DFT results

HfO2 (P42/nmc), (100) slab, film thickness 9.0 Å | PBE | surface energy 1.4 J/m²
YScO3 (P3m1), (11-20) surface, 7.1 Å film | PBE | electron affinity 1.6 eV
RuCuAl4 (R-3m), neutral Ru vacancy, 24-atom cell, chemical potentials of the pure elements | r²SCAN | formation energy 1.8 eV
TiSiC2 (R3m), (11-20) slab, film thickness 8.0 Å | PBE | mean distance to the nearest neighbour 1.898 Å | distance between the film's outermost nuclei 6.626 Å | shortest distance between two atoms 1.812 Å
Y2LuScO6 (P3m1) | PBE | lattice constant a 3.573 Å | lattice constant c 11.59 Å
Ni3S4 (I41/amd), Co at the Ni position (6-fold site), 1 out of 12 | PET-OMat-S (machine-learned potential) | substitution energy -0.4 eV
low cristobalite (SiO2), (100) slab, film thickness 12.7 Å | PBE | surface energy 1.9 J/m²; vs experimental value: SiO2 (phase not stated): mean surface energy = 0.287 J/m²
GaAlO3 (R32), P at the O position (site 1 of 2), 1 out of 24 | SevenNet-l3i5 (machine-learned potential) | substitution energy 7.2 eV
ThPd2Si2, (100) surface slab, thickness t ≈ 10 Å | r²SCAN | work function 4.1 eV
WMo2 (P-3m1), Zr substituting for W, 25% Zr | SCAN | density of states within about 0.4 eV of the Fermi level 0.492 states/eV per atom
Ti2PBr (P-6m2), under +2% of biaxial strain in the (0001) plane (on the ordered crystal's own axes) | AM05 | density of states within about 0.4 eV of the Fermi level 0.891 states/eV per atom
Zn3STe2 (P3m1), neutral Te vacancy (site 2 of 4), 36-atom supercell | PBEsol | mean outward shift of the defect site's first shell of neighbours -0.376 Å | largest shift of a host atom 0.651 Å
Si2CGe (Cm), (010) slab, film thickness 6.8 Å | RPBE | electron affinity 4.5 eV
CoPtNi (P2/m) | EAM (force field) | bulk modulus 200 GPa
Cu2Sb-type MnAlGe (P4/nmm) | rev-vdW-DF2 | magnetic moment 0.6 μB per atom; vs experimental value: saturation moment per atom = 0.567 μB (Cu2Sb type)
rutile VO2, (100) slab, film thickness 6.8 Å | PBEsol | work function 5.7 eV; vs experimental value: VO2 (P21/c): work function = 4.81 eV